Simulation summary

formula  symmetry  case  theory  substitutional energy [eV]
GeSi₂N₄  #6  substitutional O on the N site (site 4 of 8), substituted fraction x = 1/16  MACE-MPA-0 (machine-learned potential)  -1.8